Compound  Space group  Case  Functional  Remark  Result
PF5  P63/mmc  -  optB88-vdW  doubtful  directional harmonic mean hole mass ⟨1/m<sub>h</sub>*⟩⁻¹ 6.957 m_0
LaScAl2O6  I-42m  -  PBE  -  directional harmonic mean hole mass ⟨1/m<sub>h</sub>*⟩⁻¹ 1.073 m_0
Y<sub>3</sub>Al<sub>4</sub>N<sub>7</sub>  C2/m  -  PBEsol  -  directional harmonic mean hole mass ⟨1/m<sub>h</sub>*⟩⁻¹ 0.595 m_0
NiAs-type magnesium telluride  -  -  revPBE  -  directional harmonic mean hole mass ⟨1/m<sub>h</sub>*⟩⁻¹ 0.287 m_0
AlB<sub>2</sub>N<sub>3</sub>  Cmc2<sub>1</sub>  +1.6% (010) biaxial strain  PBE  -  directional harmonic mean hole mass ⟨1/m<sub>h</sub>*⟩⁻¹ 1.050 m_0; E<sub>strained</sub> − E<sub>unstrained</sub> 6.033 meV/atom; mean biaxial stress (tension positive) 8.279 GPa
Sr<sub>2</sub>TiPbO<sub>6</sub>  P4/mmm  -  PBEsol  doubtful  directional harmonic mean hole mass ⟨1/m<sub>h</sub>*⟩⁻¹ 0.578 m_0
InAlAsP  Pmm2  on the lattice of InGaAsP  PBE  -  directional harmonic mean hole mass ⟨1/m<sub>h</sub>*⟩⁻¹ 0.159 m_0
YGe<sub>2</sub>NbO<sub>8</sub>  I-4  uniaxial strain ε = +1% along [100]  PBEsol  doubtful  directional harmonic mean hole mass ⟨1/m<sub>h</sub>*⟩⁻¹ 1.449 m_0
PbSrTi<sub>2</sub>O<sub>6</sub>  P4mm  -  PBE  doubtful  directional harmonic mean hole mass ⟨1/m<sub>h</sub>*⟩⁻¹ 1.553 m_0
In3AlN4  Cmmm  -  LDA  doubtful  directional harmonic mean hole mass ⟨1/m<sub>h</sub>*⟩⁻¹ 0.396 m_0
CaFCl  P4/nmm  -1.5% (001) biaxial strain  PBE  -  directional harmonic mean hole mass ⟨1/m<sub>h</sub>*⟩⁻¹ 4.938 m_0
ZnCdGe<sub>2</sub>O<sub>6</sub>  R3  -  r2SCAN+D3(BJ)  doubtful  directional harmonic mean hole mass ⟨1/m<sub>h</sub>*⟩⁻¹ 2.992 m_0